Calculated properties

In2Al4As5Sb in #156 by SCAN+rVV10 => harmonic mean of the directional hole effective masses 0.212 m_e
CuNCO in #8 by DFT (LDA) (remark: doubtful) => harmonic mean of the directional hole effective masses 3.471 m_e